Simulation summary

| Formula | Symmetry | Case | Functional | Remark | Result |
|---|---|---|---|---|---|
| dissociative electron capture by gaseous CFBrI2 to give CFBrI + I⁻ | - | - | B2GP-PLYP-D3(BJ)//ωB97X-D3(BJ) | not checked against measurements | thermodynamic threshold energy at 0 K -1.08 eV |
| gas-phase DEA reaction CF2Cl2 + e⁻ → CFCl2⁻ + F | - | - | ωB97M-V//ωB97X-D3(BJ) | not checked against measurements | thermodynamic threshold energy at 0 K 2.88 eV |
| niobium arsenide | I41md | freestanding 0.59 nm thick membrane with (001) surface orientation, made, 4 atomic layers, unlike faces with the top one Nb-terminated | r²SCAN | this method missed its lab check on elements' work functions; magnetic here, unlike the bulk, perhaps spuriously | mean work function φ (upper and lower surfaces) 4.52 eV |
| adsorbed layer of F atoms on Al/Co-terminated CoAl(110) | - | 0.91 nm² cell | optB88-vdW//rev-vdW-DF2 | not checked against measurements; the surface itself rearranges; the program warned about an electronic state | ΔE_f per adsorbate at 11.0 nm^-2 vs. F2(g), mean -3.74 eV; ΔE_f per adsorbate at 13.2 nm^-2 vs. F2(g), mean -3.72 eV |
| Si32C16O48H32 supercell representing OSG (SiCOH) with one CH2 bridge per three oxygen bridges | - | reaction Si-C + HCl → Si-Cl + H-C of one molecule with one Si-C bond, at one 1.87 Å bond picked for a low transition state, with the attacked Si bonded to 2 O and 2 C, and the leaving C to 2 H and 2 Si at angles of 108°, 108° and 120° to the bond | PBE0-D3(BJ) on r²SCAN+rVV10 geometries | not checked against measurements; the glass is a bond-switching model | energy of the pre-reaction complex relative to the gas-phase molecule and the bare glass -0.31 eV |
| isolated slab of 10 cation layers cut parallel to the (010) plane of β-Ga2O3 (space group C2/m) | - | indexed on a 12.2 × 3.0 × 5.8 Å cell, with 2 NH3 taken up on each face per 69 Å² cell | r²SCAN+rVV10 | not checked against measurements | mean surface M–(μ_1-OH) distance 1.89 Å; net Bader charge averaged over surface OH units each bonded to 1 metal ion -0.69 e; mean bond distance from surface OH to its 2 neighbouring cations 1.98 Å; average Bader charge on surface OH groups coordinated to 2 metal atoms -0.65 e |
| neutral Cu atom interacting with a neutral Tc atom in vacuum | - | lowest electronic state found, classical scattering by the repulsive part of the potential, by centre-of-mass energy | scalar-relativistic r²SCAN | not checked against measurements | transport cross-section σ_tr at E = 100 eV 3.89 Å²; transport cross-section σ_tr at E = 300 eV 2.46 Å²; transport cross-section σ_tr at E = 1000 eV 1.39 Å²; transport cross-section σ_tr at E = 3000 eV 0.757 Å² |
| gas-phase ion-pair formation e⁻ + InMe2(CF3) → InMe2⁺ + CF3⁻ + e⁻ | - | - | CCSD(T)//ωB97X-D3(BJ) | not checked against measurements | thermodynamic threshold energy at 0 K 6.93 eV |
| polar Pca2₁ HfO2 with cation-site Sc and anion-site F fractions of 12.5% and 6.25% respectively | - | stress-free, one quasi-random Hf28Sc4O60F4 cell, uniform polarization reversal with the polar and spacer layers swapping roles | GGA-PBEsol | not checked against measurements | ΔE(reversed − initial), same dopant site occupancy 57.5 meV per formula unit; ferroelectric polarization P_s along c, half of the total reversal 2P_s 50.4 μC/cm² |
| single F-for-O substitution in an amorphous oxide with cation composition In:Ga:Zn = 2:1:3 | - | at an O site originally bonded to Ga at 1.89 Å, In at 2.09 Å, In at 2.19 Å, Fermi level at the conduction band minimum, against ½F2 and ½O2 | HSE | a learned potential made the glass; not checked against measurements; one site in one model; may include the glass's own relaxation; in a larger cell the conduction band may take its electrons | defect formation energy, q = -1 0.93 eV |
| the aqueous reaction H2O2 + SiH(OH)(SiH3)(SnH3) → H2O + Si(OH)2(SiH3)(SnH3) | - | undissociated molecules at 1 mol/L in pure water, no explicit solvent | ωB97M-V/SMD//B3LYP-D4 | checked against only a few measurements | Gibbs free energy of reaction at 25 °C -431.6 kJ/mol; ΔE_elec of reaction -448.4 kJ/mol |
| electron-impact ion-pair formation from gas-phase InF3(C2H4) giving InF2(C2H4)⁺ and F⁻ | - | - | B2GP-PLYP-D3(BJ)//ωB97X-D3(BJ) | not checked against measurements | thermodynamic threshold energy at 0 K 9.02 eV |
| bare W(110) surface | - | reaction HfI4 → HfI3* + I* at a full inhibitor layer of ethanol (bound by EtOH → C2H5O* + ½ H2; 6.7 per nm²), less one molecule per cell,, 1.48 nm² cell | r²SCAN+rVV10 | not checked against measurements; a lower path may exist; from a constrained structure, not a true saddle; the inhibitors move aside, over an unknown barrier; the reference layer relaxed to a lower form; the top may be a constrained point on the way into the layer | ΔE_TS (vs. separated reactants) -0.52 eV; shift of the transition-state energy by the inhibitor, inhibited less uninhibited surface, each at its best site 4.68 eV |
| Si dangling bond (backed by two Ge and one Si) with Al in place of the Si near the interface of HfO2/SiO2 on Si0.75Ge0.25(001) strained to Si | - | 0.6 Å into the Si0.75Ge0.25 from interface 4, the lower (001) face of Si0.75Ge0.25 against SiO2 | HSE | one site in one model; the defect moves or rebonds away from this site; this method missed its lab check | energy of the 0/-2 transition level relative to the valence-band edge of Si0.75Ge0.25 0.32 eV |
| polar orthorhombic (Pca21) ZrO2 with Si on 6.25% of the cation sites | - | (001) film at -1% biaxial strain, one quasi-random Zr30Si2O64 cell, single domain, axis 1 the long one and 3 along the polarization as counted from fluorite | r²SCAN+rVV10 | - | clamped-ion piezoelectric constant e33 0.56 C/m2; e33 (internal-strain contribution) -1.93 C/m2; clamped-ion elastic stiffness C33 457 GPa |
| clean (110) surface of RuAl | - | O atom (in CO; bonded to C) of reacted Mo(CO)6 (split into C5MoO5 (on Al and Ru) and CO (on Al and Ru)), coverage 1.00 per nm² | r²SCAN ΔSCF on r²SCAN+rVV10 geometries | not checked against measurements; other products may be lower | shift in oxygen 1s binding energy, referred to the vacuum level by adding the adsorbate-free surface's work function, from that of oxygen bonded to carbon in molybdenum hexacarbonyl vapor -4.30 eV; initial-state part of the O 1s shift (relative to O bonded to C in gaseous hexacarbonylmolybdenum, after adding the adsorbate-free surface's work function) -1.33 eV; final-state (screening) part of the O 1s shift (relative to O bonded to C in gaseous hexacarbonylmolybdenum, after adding the adsorbate-free surface's work function) -2.97 eV |
| prereaction complex for SiCl3(CH2CH2CH3)(g) + Si(OSiH3)3(g) → SiCl2(CH2CH2CH3)(g) + SiCl(OSiH3)3(g) | - | doublet; second reactant: a molecular model of an E′ centre, which is a threefold Si with an unpaired electron; surface modeled: silica | ωB97X-D3(BJ) | - | S_rel (298 K, 1 bar, separated reactants as zero) -201.2 J/(mol K); sum of Hirshfeld atomic charges Σq over the fragment from reactant 1 0.11 e; fragment spin population of reactant 1 0.00 |
| gas-phase SnH3(NH2) fragmenting into SnH2(NH2) and atomic hydrogen | - | - | r²SCAN-D4//ωB97X-D3(BJ) | not checked against measurements | bond strength (BDE, 0 K) 2.92 eV |
| gallium nitride | - | N antisite on the Ga site (N_Ga), net spin 1 μB at charge +3 and 0 μB at charge +2 | DD-r²SCAN | from an extrapolated curve; such barriers missed their lab check, and real ones can be far lower | classical barrier for electron capture at charge state +3 (configuration-coordinate diagram) 2.43 eV |
| 1,3-dimethylimidazol-2-ylidene adsorbed on bare β-Mo2N(001) | - | coverage 0.69 per nm², intact | vdW-DF2 | the surface is metastable, as it has a lower form | shortest bond from adsorbate C to surface Mo 2.07 Å |
| monoclinic (P21/c) ZrO2 with Sc on 3.12% of the cation sites and Ta on 3.12% of the cation sites | - | stress-free, one quasi-random Zr30ScTaO64 cell | r²SCAN+rVV10 | - | mean q_B(Sc) 2.13 e; mean q_B(Zr) 2.68 e; mean q_B(Ta) 3.03 e; mean q_B(O) -1.34 e |
| bare Mo(110) | - | reaction [CH3S]* + Mo(CO)6 → [CH3S]Mo(CO)5* + CO at a full inhibitor layer of methanethiol (bound by MeSH → CH3S* + ½ H2; 7.8 per nm²), less one molecule per cell,, 1.54 nm² cell | r²SCAN+rVV10 | not checked against measurements; the top may be a constrained point on the way into the layer | ΔE_TS (vs. separated reactants) 0.59 eV |
| (001)-oriented SrRuO3/P4mm-PbTiO3/SrRuO3 heterostructure with RuO2-terminated electrodes under short-circuit boundary conditions | - | 17 cation planes thick, ending in PbO, cubic perovskite SrRuO3 strained to fit the film, abrupt single-domain model | TASK on r²SCAN+rVV10 geometries | not checked against measurements; a band edge is near the Fermi level in r2SCAN+rVV10, so carriers may spill into the film | normal component of the electric field within the film (negative if directed against the polarisation) -4.6 MV/cm |
| gaseous SiF3(StBu) | - | name: (tert-butanethiolato)trifluorosilane | binary-encounter-Bethe (BEB) theory on Hartree-Fock orbitals with an ωB97M-V threshold | not checked against measurements | ionization rate constant K_iz for Maxwellian electrons at T_e = 2 eV 2.5e-16 m³/s; ionization rate constant K_iz for Maxwellian electrons at T_e = 3 eV 2.2e-15 m³/s; ionization rate constant K_iz for Maxwellian electrons at T_e = 5 eV 1.7e-14 m³/s; ionization rate constant K_iz for Maxwellian electrons at T_e = 10 eV 1e-13 m³/s |